Calculated properties

At the r²SCAN+rVV10 on rescaled r²SCAN geometries level, Br trapped at a vacancy of Ni in NiSi in Pnma (Br next to 5 Ni and 3 Si, one Si atom moved from its own site to a site of Ni) (remark: not checked against measurements; the small cell strains the interstitial, raising its energy) shows a binding energy of interstitial bromine to the vacancy excluding ZPE (positive for attraction) of 2.08 eV and a trapping energy of interstitial bromine at the vacancy (positive if trapping is favourable, including r2SCAN zero-point energy) of 2.08 eV.